DFT results

formula  symmetry  theory  enthalpy of formation [eV atom⁻¹]
CsCuThSe3  Cmcm  r2SCAN+rVV10  -1.56
Na2Pd(CN)4  I41/a  HSE06  -0.06
K₂Sn₂SbAs  Pmc2₁  r2SCAN  -0.46
La₂Bi₃Te₃I₉  P31m  HSE06+D3  -0.96
CoScO₃  R3c  r2SCAN  -2.50
NaNdTi₂O₆  Pmn2₁  r2SCAN  -3.29
NaCdBi  Pnma  r2SCAN+rVV10  -0.32
RbAuTe  Cmcm  r2SCAN+rVV10  -0.71